Computed values

Crystal  Space group  Functional  Remark  Result
MnRhF6  R-3, No. 148  PBEsol  not the ground state  elastic constant C13 35.31 GPa; elastic constant C33 101.7 GPa; elastic constant C44 14.27 GPa; largest spin moment on one atom 3.319 μB; Poisson's ratio (Hill average) 0.346; longitudinal speed of sound in a polycrystal 3.357 km/s
Ga2SnTe4  C2/m, No. 12  TM  -  density of states within about 0.2 eV of the Fermi level 0.304 states/eV per atom
B19 MoIr  Pmma  SOGGA11  -  formation energy -0.36 eV per atom
Fe4Cu5  I4/mmm  r²SCAN  without LO-TO splitting  highest zone-center phonon frequency 285 cm⁻¹